CoSi2 (space group I4/mcm) by DFT-PBEsol => lowest optical-branch frequency at the BZ center (negative for an imaginary mode) 175.8 cm^-1
LiAu2Si (space group Fm-3m) by DFT-HSE06 => lowest optical-branch frequency at the BZ center (negative for an imaginary mode) 73.70 cm^-1